Computed values

r²SCAN+rVV10 gives AlPO4 (aluminum phosphate) (space group P42/m) a density of 2.84 g/cm³, an energy above competing phases of 93 meV/atom and a cohesive energy of 5.91 eV/atom. When AlPO4 (berlinite, P3121) is measured, the density is 2.62 g/cm³ (298 K).

optB86b-vdW gives SbI2Cl7 (space group P-1) a density of 3.21 g/cm³ and an energy above competing phases of 56 meV/atom.

r²SCAN+rVV10 predicts that AuGeSe3 (space group Pbcn) has a density of 5.92 g/cm³, an energy above competing phases of 62 meV/atom and a cohesive energy of 3.35 eV/atom.

r2SCAN gives Ba3MoS6 (space group Pbcn) a density of 3.93 g/cm³, an energy above competing phases of 143 meV/atom and a cohesive energy of 4.57 eV/atom.

r2SCAN gives Ca2MnO3 (space group R3m) a density of 3.69 g/cm³ and a cohesive energy of 5.36 eV/atom.

r2SCAN predicts that NiAs-type cobalt(II) selenide (space group P63/mmc) has a density of 7.32 g/cm³, a cohesive energy of 3.85 eV/atom and a states at Fermi level of 0.505 per eV per atom. Experimentally, CoSe (P63/mmc) has a density of 7.56 g/cm³ (freboldite, X-ray density) and a cohesive energy of 721 kJ/mol, or 3.74 eV per atom (heats of formation).

r²SCAN+U gives Na2CrCl4 (space group P21/c) a density of 2.52 g/cm³ and an energy above competing phases of 4 meV/atom.

r2SCAN gives Lu3MgZrN5 (space group P3m1) a density of 9.03 g/cm³, an energy above competing phases of 40 meV/atom and a cohesive energy of 6.28 eV/atom.

r2SCAN predicts that LuIrO4 (space group P21/c) has a density of 10.14 g/cm³, an energy above competing phases of 17 meV/atom and a cohesive energy of 5.89 eV/atom.

r²SCAN+U gives CaV5O7 (space group P21) a density of 5.00 g/cm³ and an energy above competing phases of 17 meV/atom.

r2SCAN gives Ta4B3 (space group Cm) a density of 14.61 g/cm³, an energy above competing phases of 61 meV/atom, a cohesive energy of 7.92 eV/atom and a states at Fermi level of 0.25 per eV per atom.

r2SCAN gives Au2IrO3 (space group Pm) a density of 12.20 g/cm³, an energy above competing phases of 72 meV/atom, a cohesive energy of 4.19 eV/atom and a states at Fermi level of 0.33 per eV per atom.

r2SCAN predicts that MgSO3·5H2O (space group P1) has a density of 1.94 g/cm³, an energy above competing phases of 43 meV/atom and a cohesive energy of 3.82 eV/atom.

r2SCAN gives ZrCo2Ag (space group P4/mmm) a density of 9.14 g/cm³, an energy above competing phases of 301 meV/atom, a cohesive energy of 4.39 eV/atom and a states at Fermi level of 0.35 per eV per atom.

r²SCAN+rVV10 predicts that NiZrSe5 (space group P21/m) has a density of 5.76 g/cm³, an energy above competing phases of 31 meV/atom, a cohesive energy of 4.31 eV/atom and a states at Fermi level of 0.18 per eV per atom.

r²SCAN+rVV10 gives Ga5BiP4 (space group P-3m1) a density of 5.61 g/cm³, an energy above competing phases of 231 meV/atom, a cohesive energy of 3.37 eV/atom and a states at Fermi level of 0.16 per eV per atom.